- MgCl2(10-14), reaction Mg* + 2 Cl* + 2 PMe3(g) → Mg vacancy + MgCl2(PMe3)2(g) at a top Mg atom (originally bonded to 5 Cl), 1.56 nm² cell: ωB97M-V//r2SCAN+rVV10 (remark: not checked against measurements) energy of the overall reaction per atom removed 1.38 eV
- fluorinated α-Al2O3(0001) with 15.3×10¹⁴ F/cm², reaction Al* + 3 F* + SiCl4(g) → Al vacancy + AlF2Cl(g) + SiFCl3(g) at a top Al atom (originally bonded to 3 O and 3 F), 1.37 nm² cell: rev-vdW-DF2//r2SCAN+rVV10 (remark: r2SCAN+rVV10 missed its lab check on which materials etch) energy of the overall reaction per atom removed 3.76 eV
- bulk SnF4 [I4/mmm], etch reaction SnF4(s) + 3 CH3SH(g) → SnF(SCH3)3(g) + 3 HF(g): RPBE//r2SCAN+rVV10 (remark: only r2SCAN+rVV10 has a lab check's verdict) energy of the overall reaction per atom removed -0.14 eV
- GaF3(01-12) at its sixfold site, reaction Ga* + 3 F* + Al(CH3)3(g) → Ga vacancy + GaF2(CH3)(g) + AlF(CH3)2(g) at a top Ga atom (originally bonded to 6 F), 2.01 nm² cell: HSE06-D3(BJ)//r2SCAN+rVV10 (remark: r2SCAN+rVV10 missed its lab check on which materials etch) energy of the overall reaction per atom removed 2.52 eV
- MgF2(110), reaction Mg* + 2 F* + pyridine(g) → Mg vacancy + MgF2(py)(g) (py = pyridine) at a top Mg atom (originally bonded to 5 F), 1.58 nm² cell: r2SCAN+rVV10 (remark: not checked against measurements) energy of the overall reaction per atom removed 4.71 eV
- fluorinated monoclinic ZrO2(-111), with 18.0 F per nm², reaction Zr* + 4 F* + 4 Hhfac(g) → Zr vacancy + Zr(hfac)4(g) + 4 HF(g) at a top Zr atom (originally bonded to already come out onto the surface, 6.4 Å from its site, and has 6 F), in a rebuilt form of the surface, 1.33 nm² cell: rev-vdW-DF2//r2SCAN+rVV10 (remark: r2SCAN+rVV10 missed its lab check on which materials etch; the surface has many rebuilt forms, and lower ones may exist; the surface is metastable, as it has a lower form) energy of the overall reaction per atom removed 1.81 eV
- InF3(01-12), reaction In* + 3 F* + SiH4(g) → In vacancy + InHF2(g) + SiH3F(g) at a top In atom (originally bonded to 6 F), 1.17 nm² cell: rev-vdW-DF2//r2SCAN+rVV10 (remark: r2SCAN+rVV10 missed its lab check on which materials etch) energy of the overall reaction per atom removed 3.23 eV
- α-AlF3(01-12) with one added AlF3 unit, reaction Al* + 3 F* + 2 Al(CH3)3(g) → 3 AlF(CH3)2(g) at the added Al atom (originally bonded to 5 F), 1.92 nm² cell: RPBE//r2SCAN+rVV10 (remark: r2SCAN+rVV10 missed its lab check on which materials etch) energy of the overall reaction per atom removed 1.24 eV
- HfF4(100), reaction Hf* + 4 F* + 2 Al(CH3)3(g) → Hf vacancy + HfF2(CH3)2(g) + 2 AlF(CH3)2(g) at a top Hf atom (originally bonded to 6 F), 1.52 nm² cell: HSE06-D3(BJ)//r2SCAN+rVV10 (remark: r2SCAN+rVV10 missed its lab check on which materials etch) energy of the overall reaction per atom removed 3.60 eV
- amorphous-phase HfO2, θ(F) = 6.7 nm⁻², reaction Hf* + 4 F* + 2 pyridine(g) → Hf vacancy + HfF4(py)2(g) (py = pyridine) at a top Hf atom (originally bonded to 5 F and 1 O), 1.19 nm² cell: HSE06-D3(BJ)//r2SCAN+rVV10 (remark: not checked against measurements; one patch of a glass that a learned potential made; the surface is metastable, as it has a lower form) energy of the overall reaction per atom removed 1.86 eV
- bulk YF3 crystal [Pnma], etch reaction YF3(s) + Hhfac(g) → YF2(hfac)(g) + HF(g): ωB97M-V//r2SCAN+rVV10 (remark: only r2SCAN+rVV10 has a lab check's verdict) energy of the overall reaction per atom removed 3.98 eV
- fluorinated rutile SnO2(110), with 9.3 F per nm², reaction Sn* + 4 F* + 3 H2(g) → Sn vacancy + SnH3F(g) + 3 HF(g) at a top Sn atom (originally bonded to 5 O and 1 F), 1.29 nm² cell: rev-vdW-DF2//r2SCAN+rVV10 (remark: r2SCAN+rVV10 missed its lab check on which materials etch; sensitive to the slab's thickness) energy of the overall reaction per atom removed 5.64 eV
- NiCl2(10-14), reaction Ni* + 2 Cl* + 2 CH3OH(g) → Ni vacancy + Ni(OCH3)2(g) + 2 HCl(g) at a top Ni atom (originally bonded to 5 Cl), 1.44 nm² cell: ωB97M-V//r2SCAN+rVV10 (remark: r2SCAN+rVV10 missed its lab check on which materials etch) energy of the overall reaction per atom removed 5.05 eV
- bulk LiF crystal [Fm-3m], etch reaction LiF(s) + NH3(g) → LiF(NH3)(g): r2SCAN+rVV10 energy of the overall reaction per atom removed 2.17 eV
- Y2O3(111) (bixbyite, Ia-3, fluorinated surface, 3.1 F/nm²), reaction Y* + 3 F* + 2 SiCl4(g) → Y vacancy + YFCl2(g) + 2 SiFCl3(g) at a top Y atom (originally bonded to 3 O and 3 F), 1.94 nm² cell: rev-vdW-DF2//r2SCAN+rVV10 (remark: r2SCAN+rVV10 missed its lab check on which materials etch) energy of the overall reaction per atom removed 7.08 eV
- bulk ZnF2 crystal [P42/mnm], etch reaction ZnF2(s) + CO(g) → ZnF2(CO)(g): rev-vdW-DF2//r2SCAN+rVV10 (remark: only r2SCAN+rVV10 has a lab check's verdict) energy of the overall reaction per atom removed 1.98 eV
- bulk ZnCl2 [Pna21], etch reaction ZnCl2(s) + 2 HCOOH(g) → Zn(HCOO)2(g) + 2 HCl(g): r2SCAN+rVV10 energy of the overall reaction per atom removed 2.41 eV
- fluorinated hexagonal wurtzite (P6_3mc) ZnO(10-10) with 11.9 F/nm², reaction Zn* + 2 F* + Hacac(g) → Zn vacancy + ZnF(acac)(g) + HF(g) at a top Zn atom (originally bonded to 4 F and 1 O), 1.34 nm² cell: ωB97M-V//r2SCAN+rVV10 (remark: r2SCAN+rVV10 missed its lab check on which materials etch; the surface is metastable, as it has a lower form) energy of the overall reaction per atom removed 2.09 eV
- amorphous AlOF model, reaction Al* + 3 F* + 3 Zn(C2H5)2(g) → Al vacancy + Al(C2H5)3(g) + 3 ZnF(C2H5)(g) at a top Al atom (originally bonded to 4 F and 2 O), in a rebuilt form of the surface, 1.39 nm² cell: ωB97M-V//r2SCAN+rVV10 (remark: r2SCAN+rVV10 missed its lab check on which materials etch; one site of one small amorphous model) energy of the overall reaction per atom removed 7.69 eV
- bulk LaF3 [P-3c1], etch reaction LaF3(s) + 2 pyridine(g) → LaF3(py)2(g) (py = pyridine): RPBE//r2SCAN+rVV10 (remark: only r2SCAN+rVV10 has a lab check's verdict) energy of the overall reaction per atom removed 1.06 eV
- β-ZrF4(100) with one added ZrF4 unit, reaction Zr* + 4 F* + 2 Ga(NMe2)3(g) → ZrF2(NMe2)2(g) + 2 GaF(NMe2)2(g) at the added Zr atom (originally bonded to 6 F), 1.54 nm² cell: ωB97M-V//r2SCAN+rVV10 (remark: r2SCAN+rVV10 missed its lab check on which materials etch) energy of the overall reaction per atom removed 2.99 eV
- pristine (101) facet of anatase TiO2, reaction Ti* + 4 Hacac(g) → Ti vacancy holding 4 H + Ti(acac)4(g) at a top Ti atom (originally bonded to 5 O), 1.55 nm² cell: rev-vdW-DF2//r2SCAN+rVV10 (remark: r2SCAN+rVV10 missed its lab check on which materials etch) energy of the overall reaction per atom removed -0.51 eV
- fluorinated β-Ga2O3(010), with 11.6 F per nm², reaction Ga* + 3 F* + CH3OH(g) → Ga vacancy + GaF2(OCH3)(g) + HF(g) at a top Ga atom (originally bonded to 3 F and 2 O), 1.37 nm² cell: ωB97M-V//r2SCAN+rVV10 (remark: r2SCAN+rVV10 missed its lab check on which materials etch; the surface is metastable, as it has a lower form) energy of the overall reaction per atom removed 5.11 eV
- bulk HfF4 crystal [C2/c], etch reaction HfF4(s) + HCl(g) → HfF3Cl(g) + HF(g): r2SCAN+rVV10 energy of the overall reaction per atom removed 2.91 eV